First-principles data

## WSi2 (C11b), (114)[1-10] symmetric tilt GB, Cu on Si site, substitutional at a Si site 0.7 Å from the GB plane, one solute per 0.82 nm²
r²SCAN results
remark: not checked against measurements
segregation energy from a substitutional site in bulk WSi2 (negative if bound): -0.87 eV